Compound, Space group, Functional, Remark, ΔH_mix relative to Te2As2Se (R-3m) and Te2P2Se (R-3m) [meV atom⁻¹]
Te2AsPSe, C2/m, PBEsol, doubtful: it includes the strain energy of another functional's geometry, 8.227